When BrGeSe (C2/m) is calculated with r2SCAN+rVV10, the hole eff. mass (10° from bc-plane normal) is 0.48 m_0, the m_h* (10° from c) is 1.3 m_0 and the m_h* (∥ b) is 2.3 m_0. When Ga4Pt5Y2 (Fmmm) is calculated with r2SCAN, the second-order elastic constant C44 is 45.6 GPa, the second-order elastic constant C55 is 43.7 GPa and the second-order elastic constant C66 is 46.2 GPa. When Rb2AlF5 (rubidium pentafluoroaluminate) (P4/mmm) is calculated with r2SCAN, the in-plane (ab) electron effective mass is 0.61 m_0 and the electron effective mass m_e* along the c direction is 0.72 m_0. We ran r2SCAN on Y2Pt3Al (P63/mmc) and found that its average Bader volume per Y atom is 14.6 Å³, its average Bader volume per Pt atom is 24.5 Å³ and its average Bader volume per Al atom is 8.1 Å³. When angelellite (As2Fe4O11) is calculated with r2SCAN+U, the average QTAIM charge of Fe is 1.96 e, the average QTAIM charge of As is 2.85 e and the average QTAIM charge of O is -1.23 e. We ran r2SCAN on AgAuCa2P2 (P-6m2) and found that its Im ε_inter at ħω = 3 eV is 16 and its Im ε_inter at ħω = 5 eV is 7.4. When AsI3Zn3 (Pm) is calculated with r2SCAN+rVV10, the minimum Zn–As interatomic distance is 2.37 angstrom and the minimum Zn–I interatomic distance is 2.61 angstrom. When AgF2 (Cmce) is calculated with r2SCAN, the CBM effective mass is 1.90 m_0. We ran r2SCAN on Ba2CaPtSr (P4/mmm) and found that its magnitude of the Sr quadrupole coupling constant is 56.5 MHz, its highest ν_NQR(Sr) is 9.42 MHz, its zz component of the Ca electric-field-gradient tensor in its principal axis system is -0.04 ×10²¹ V/m², its Ca-site field-gradient asymmetry parameter is 0.00, its magnitude of the Ca quadrupole coupling constant is 0.044 MHz and its highest ν_NQR(Ca) is 0.009 MHz. When HSi3Y5 (P6_3/mcm) is calculated with r2SCAN, the average Bader volume per Y atom is 16.8 Å³, the average Bader volume per Si atom is 33.1 Å³ and the average Bader volume per H atom is 11.1 Å³. When C18H14N2 (Pc) is calculated with r2SCAN+rVV10, the formation energy relative to the convex hull is 149 meV atom⁻¹, the E_coh is 5.34 eV/atom and the volumetric mass density is 1.32 g/cm^3. We ran r2SCAN+U on AgCd2PuO6 (R3) and found that its formation energy relative to the convex hull is 129 meV atom⁻¹ and its volumetric mass density is 7.99 g/cm^3. When Cu3SeTe2 (Imm2) is calculated with r2SCAN, the copper 3d occupation number per atom is 9.7, the DOS-weighted average of E − E_F over occupied Cu 3d states is -2.71 eV, the tellurium 5s occupation number per atom is 1.8, the DOS-weighted average of E − E_F over occupied Te 5s states is -11.35 eV, the tellurium 5p occupation number per atom is 4.5 and the DOS-weighted average of E − E_F over occupied Te 5p states is -2.85 eV. When AlB3Fe10 (Fm-3m) is calculated with r2SCAN, the incompressibility is 187 GPa. We ran r2SCAN+rVV10 on TcOF4 (P63/m) and found that its electron effective mass m_n* (density of states) is 22 m_0, its 300 K effective density of conduction-band states N_C is 2.6e+21 per cm³, its separation between the lowest conduction band and the next one of the same spin is 0.00 eV, its hole density-of-states effective mass is 45 m_0, its effective density of states for holes at T = 300 K is 7.6e+21 per cm³ and its energy separation to the next valence band of the same spin is 0.00 eV. We ran r2SCAN on MgMnO8Pa2 (C2) and found that its manganese 3d occupation number per atom is 4.8, its barycentre of the filled part of the Mn 3d band referenced to the valence band edge E_v is -3.02 eV, its protactinium 6d occupation number per atom is 1.5, its barycentre of the filled part of the Pa 6d band referenced to the valence band edge E_v is -3.49 eV, its protactinium 5f occupation number per atom is 1.4 and its barycentre of the filled part of the Pa 5f band referenced to the valence band edge E_v is -1.97 eV.